Calculated properties

We ran Boltzmann transport in two models of scattering (r²SCAN's bands fitted to HSE06's, with spin-orbit coupling) on HgP2 [P63/mmc] and found that its two-signed thermoelectric power at T = 600 K is 0.0 μV/K.

When TlBiSe2 [R-3m] (temperature: 600, bands: hse06, doping: 19) is calculated with Boltzmann transport in two models of scattering (r²SCAN's bands fitted to HSE06's, with spin-orbit coupling), the two-signed thermoelectric power at T = 600 K is -9 μV/K.

When VBa4N4 [P-1] (temperature: 600, bands: hse06, doping: 19) is calculated with Boltzmann transport in two models of scattering (r²SCAN's bands fitted to HSE06's, with spin-orbit coupling), the two-signed thermoelectric power at T = 600 K is 25 μV/K.

We ran Boltzmann transport in two models of scattering (r²SCAN's bands fitted to HSE06's, with spin-orbit coupling) on ThOTe (thorium oxytelluride) [P4/nmm] (temperature: 600, bands: hse06, doping: 20) and found that its two-signed thermoelectric power at T = 600 K is -12 μV/K.

When Bi4Te3Se3 [R3m] (temperature: 600, bands: hse06, doping: 19) is calculated with Boltzmann transport in two models of scattering (r²SCAN's bands fitted to HSE06's, with spin-orbit coupling), the two-signed thermoelectric power at T = 600 K is 0.0 μV/K.

When CdCu2GeTe2Se2 [Fmm2] (temperature: 600, bands: hse06, doping: 19) is calculated with Boltzmann transport in two models of scattering (r²SCAN's bands fitted to HSE06's, with spin-orbit coupling), the two-signed thermoelectric power at T = 600 K is -71 μV/K.

When SnPbTe2 [R-3m] (temperature: 600, bands: hse06, doping: 19) is calculated with Boltzmann transport in two models of scattering (r²SCAN's bands fitted to HSE06's, with spin-orbit coupling), the two-signed thermoelectric power at T = 600 K is 0.0 μV/K.